First-principles data

1. Sc<sub>2</sub>SnSe<sub>4</sub> (Pnma, orthorhombic): r²SCAN+rVV10 net magnetic moment 0.00 μB/atom
2. Sr<sub>2</sub>SnF<sub>6</sub> (C2/m, monoclinic): r²SCAN+rVV10 net magnetic moment 0.00 μB/atom
3. ThNi (Cmcm, orthorhombic): GGA-PBE net magnetic moment 0.00 μB/atom
4. LaCe (P4/nmm, tetragonal): GGA-PBE net magnetic moment 0.00 μB/atom
5. Lu3InSe6 (R-3): r²SCAN+rVV10 net magnetic moment 0.00 μB/atom
6. CdAlCl<sub>4</sub> (P-1, triclinic): HSE06+D3 net magnetic moment 0.00 μB/atom
7. KLaF<sub>4</sub> (potassium lanthanum fluoride) (I4<sub>1</sub>/amd, tetragonal): r²SCAN net magnetic moment 0.00 μB/atom
8. Na3BO3 (P63/m): r²SCAN net magnetic moment 0.00 μB/atom
9. ilmenite-type TiSnO3 (R-3): HSE06+D3 net magnetic moment 0.00 μB/atom
10. ZrCu<sub>2</sub>As<sub>2</sub> (P-3m1, trigonal): r²SCAN net magnetic moment 0.00 μB/atom
11. Zr<sub>2</sub>AlN MAX phase: r²SCAN+rVV10 net magnetic moment 0.00 μB/atom
12. KNaO (Cm, monoclinic): r²SCAN net magnetic moment 0.00 μB/atom
13. SrCu2GeSe4 (Ama2): r²SCAN+rVV10 net magnetic moment 0.00 μB/atom
14. RuAl<sub>6</sub> (Cmcm, orthorhombic): r²SCAN net magnetic moment 0.00 μB/atom
15. GaAlAsP (P3m1, trigonal): r²SCAN+rVV10 net magnetic moment 0.00 μB/atom
16. ScOCl (scandium oxychloride) (P4/nmm, tetragonal): HSE06+D3 net magnetic moment 0.00 μB/atom